Simulation summary

Q: What does DFT-r2SCAN give for ScNi<sub>2</sub> on top of Ga<sub>2</sub>AsP (001)?
A: The interface energy is -0.19 J/m².

Task: estimate the DFT-HSE06 result for Pt in place of Ti at the interface of C49-TiSi2(131) on Si(111) (1.3×10¹⁴ per cm²) (remark: another sort of site lies lower; an idealized interface; the same calculation in r2SCAN failed its lab check).
Answer: segregation energy (from the interior of C49-TiSi2) -2.26 eV and shift of the electron barrier (doped less clean) -0.19 eV

Q: What does r2SCAN+rVV10 with HSE06 band edges give for a TiSi (210)/SnO<sub>2</sub> (100) Schottky contact (remark: this method failed a lab check: a barrier's change between two metals on one substrate)?
A: The electron barrier is -0.42 eV and the hole barrier is 3.28 eV.

Task: estimate the HSE06+SOC result for AlSb/Hg0.0625Mg0.9375Se0.8125Te0.1875 on InAs(110) (remark: this method failed a lab check: barrier for electrons).
Answer: electron barrier from the first layer into the second -0.468 eV